- InRh₂Mg in Fm3̄m, cubic: DFT-PBEsol elastic stiffness c44 98.24 GPa, νH 0.287, longitudinal sound speed in the polycrystalline material 5.301 km s⁻¹, shear sound speed (polycrystalline) 2.900 km s⁻¹, Debye temperature from elastic constants 386.9 K
- Mg₂SeTe in P4/mmm, tetragonal: MACE-MPA-0 (machine-learned potential) elastic stiffness c44 32.41 GPa, νH 0.248, longitudinal sound speed in the polycrystalline material 4.539 km s⁻¹, shear sound speed (polycrystalline) 2.628 km s⁻¹, Debye temperature from elastic constants 301.9 K